Computed values

* Ta on one Ti site 0.2 Å below the TiN(100) surface: BEEF-vdW on rescaled rev-vdW-DF2 geometries (remark: the same calculation in rev-vdW-DF2 missed its lab check on pure metals; reference state: run without spin, though it may be magnetic) E_segr from a like site at 4.2 Å depth to this site (negative if exothermic) -0.24 eV
* SiC (space group P63mc), interstitial Na at the stacking fault (4,1) on (0001), 4H polytype, Zhdanov numbers counted towards the Si face, charge +1: r²SCAN (VASP) (remark: not checked against measurements; uncertain by about 0.005 eV from the potential step across the fault) ΔE_seg, lowest-energy site close to the fault middle, measured from the energetically favoured side of the polar fault, negative when bound 0.115 eV
* Ti (space group P63/mmc), Be on Ti's site at the I2 stacking fault on (0001): RPBE on r²SCAN geometries (remark: not checked against measurements) E_seg at the site nearest the fault plane, negative for binding -0.080 eV, ΔE_seg (most favorable site near the fault, negative = segregation favored) -0.086 eV
* Pd in place of one Si atom 0.6 Å below the Ni-terminated δ-Ni2Si(100) surface, axes b < a < c: rev-vdW-DF2 (remark: this method missed its lab check on pure metals) E_segr from a like site at 3.5 Å depth to this site (negative if exothermic) 0.00 eV
* ZnS (space group F-43m), Be on Zn's site at the intrinsic stacking fault on (111), charge 0: PBEsol on r²SCAN geometries (remark: not checked against measurements) E_seg at the site nearest the fault plane, negative for binding 0.016 eV, ΔE_seg (most favorable site near the fault, negative = segregation favored) -0.001 eV
* cubic platinum (space group Fm-3m), substitutional Cr on the Pt site at the maximum of the generalized stacking fault energy (GSFE) curve for 1/6[11-2] slip on the (111) plane: PBEsol on r²SCAN geometries (remark: not checked against measurements) E_seg at the site nearest the fault plane, negative for binding 0.063 eV, ΔE_seg (most favorable site near the fault, negative = segregation favored) -0.024 eV
* Ag (space group Fm-3m), Sn on Ag's site at the coherent twin boundary on (111): RPBE on rescaled r²SCAN geometries (VASP) (remark: not checked against measurements) E_seg at the site nearest the fault plane, negative for binding -0.018 eV
* CoSi(100) slab with one Pd atom substituted at the Si site 0.6 Å below its Co/Si-terminated surface: rev-vdW-DF2 (remark: this method missed its lab check on pure metals) E_segr from a like site at 4.4 Å depth to this site (negative if exothermic) -0.49 eV
* AlN (space group F-43m), Sb on N's site at the intrinsic stacking fault on (111), charge 0: r²SCAN (VASP) (remark: not checked against measurements) E_seg at the site nearest the fault plane, negative for binding 0.352 eV, ΔE_seg (most favorable site near the fault, negative = segregation favored) -0.142 eV
* Ru in place of one Al atom 2.9 Å below the Al-terminated NiAl(100) surface: RPBE on rescaled rev-vdW-DF2 geometries (remark: the same calculation in rev-vdW-DF2 missed its lab check on pure metals) E_segr from a like site at 5.7 Å depth to this site (negative if exothermic) -0.69 eV
* cubic boron phosphide (space group F-43m), Y solute atom at an B lattice site, coherent TB on (111),, rotational twin, charge state 0: HSE06 on r²SCAN geometries (VASP) (remark: not checked against measurements; a lower structure may be missing) E_seg at the site nearest the fault plane, negative for binding 0.068 eV, ΔE_seg (most favorable site near the fault, negative = segregation favored) -0.321 eV
* CdSe (space group P63mc), Hg on Cd's site at the I2 stacking fault on (0001), charge 0: HSE06 on r²SCAN geometries (VASP) (remark: not checked against measurements) E_seg at the site nearest the fault plane, negative for binding -0.009 eV
* hexagonal hafnium (space group P6₃/mmc), Pd substituting for Hf at the I2 intrinsic stacking fault on (0001): RPBE on r²SCAN geometries (remark: not checked against measurements) E_seg at the site nearest the fault plane, negative for binding -0.172 eV, ΔE_seg (most favorable site near the fault, negative = segregation favored) -0.178 eV
* cubic boron arsenide (space group F-43m), Y solute atom at an B lattice site, coherent TB on (111),, rotational twin, charge state 0: PBEsol on rescaled r²SCAN geometries (VASP) (remark: not checked against measurements) E_seg at the site nearest the fault plane, negative for binding 0.048 eV, ΔE_seg (most favorable site near the fault, negative = segregation favored) -0.200 eV
* Ta on one N site 2.4 Å below the N-terminated ε-TaN(10-11) surface, structural relaxation displaces tantalum from the site: BEEF-vdW on rescaled rev-vdW-DF2 geometries (remark: the same calculation in rev-vdW-DF2 missed its lab check on pure metals; metastable, as a structure with a displaced host atom lies over 1 eV lower; reference state: metastable, as a structure with a displaced host atom lies over 1 eV lower) E_segr from a like site at 4.8 Å depth to this site (negative if exothermic) -2.24 eV
* cubic rhodium (space group Fm-3m), substitutional Sc on the Rh site at the maximum of the generalized stacking fault energy (GSFE) curve for 1/6[11-2] slip on the (111) plane: RPBE on r²SCAN geometries (remark: not checked against measurements) fault segregation energy on the r2SCAN ground-state site near the fault, not the most stable site in this method, negative means binding -0.104 eV